ScAuSi (space group F-43m) by r²SCAN => shear modulus μ 52 GPa, E 135 GPa
TaNiSn intermetallic (space group F-43m, no. 216), (110) face, no spin by r²SCAN => surface formation energy 1.46 J m-2
Hf2SiN4 (space group P-3m1, no. 164) by r²SCAN => enthalpy of formation -1.53 eV atom⁻¹
copper aluminum phosphide (Cu4AlP2) (space group Amm2, no. 38) by r2SCAN+rVV10 => calculated density 5.51 g/cm3, energy relative to the most stable decomposition products 22 meV atom⁻¹
CsHgS (space group Cmmm) by r²SCAN => magnetic moment per atom 0.00 μB/atom
francium iron chloride (FrFe2Cl7) (space group P-1, no. 2) by r2SCAN+U => maximum on-site magnetic moment 3.99 μB, magnetisation μ0M 0.00 T, min(E_non-FM) − EFM -19 meV per magnetic atom
thorium silver arsenide (Th4AgAs3) (space group Pm-3m, no. 221) by r2SCAN+rVV10 => calculated density 9.55 g/cm3, energy relative to the most stable decomposition products 92 meV atom⁻¹, cohesive energy Ec 5.86 eV atom⁻¹, N(EF) 0.72 per eV per atom
Sr5Ti5O13 (space group P-1) by r2SCAN+U => enthalpy of formation -3.22 eV atom⁻¹